Calculated properties

When a NiOsSb4(110) slab in P2/m is calculated with r2SCAN+rVV10, the work function is 4.79 eV.
We ran r2SCAN meta-GGA on RhAl2 in Fm-3m and found that its cell volume per atom is 16.5 Å³ per atom.
When melilite-type Ba2CuGe2O7 is calculated with HSE06 hybrid DFT, the net magnetic moment μ is 0.00 μB/atom.
When Mg15Hf48InN16 in Fmm2 is calculated with r2SCAN meta-GGA, the net magnetic moment μ is 0.00 μB/atom.
When the (112) surface of kesterite Ag2ZnGeS4 in I-4 is calculated with r2SCAN+rVV10, the E_surf is 0.69 J m⁻².
When an antiperovskite Ti3TlN(110) slab is calculated with r2SCAN meta-GGA, the E_surf is 1.85 J m⁻².
When a CsBa3Ga5Se10Cl2(10-1) slab in P1 is calculated with r2SCAN+rVV10, the E_surf is 0.47 J m⁻².
We ran r2SCAN, against HSE06's band edges on Ga at the Ge position (GaGe) in Ag2CdGeS4 in Pna21 and found that its donor ionization energy is 1.78 eV, its acceptor level position above Ev is 0.23 eV and its depth ΔE of the deepest defect level from the closer of Ec and Ev is 0.23 eV.
We ran r2SCAN meta-GGA on a BaNb3O7N(40-1) slab in Cm and found that its E_surf is 0.65 J m⁻².
When Cu3Au4In in I4/mmm is calculated with r2SCAN meta-GGA, the shear modulus G is 21 GPa and the Young modulus is 61 GPa.
We ran RPA, on RPBE's structures on a Pd3AuSn2(11-20) slab in P-3m1 and found that its H adsorption energy (RPA) is -0.13 eV.
We ran the study of doping limits (r2SCAN, against HSE06's band edges) on CuHg2BSe4 in I-4 and found that its n-type doping limit (E_CBM − EF) is 0.25 eV, its p-type dopability limit above the valence band edge is -0.02 eV and its doping limit (lesser of n-type and p-type) is -0.02 eV.
We ran r2SCAN+rVV10 on K2TiTeS2 in Cmcm and found that its computed bandgap energy is 0.88 eV.
When a TaW3B4(111) slab in Pmm2 is calculated with the study of adsorption in HSE06+D4 (starting from r2SCAN's structures) (remark: on one of two sides that nearly tie), the ΔE_H* (HSE06+D4) is -0.32 eV.
We ran r2SCAN+rVV10 on a K2CdO2(100) slab in Pbcn and found that its electron affinity (semilocal DFT) is 1.34 eV and its ionization energy (IE) calculated with a semilocal XC functional is 3.17 eV.
We ran r2SCAN meta-GGA on a L10 MnPd(101) slab in P4/mmm and found that its work function is 4.67 eV.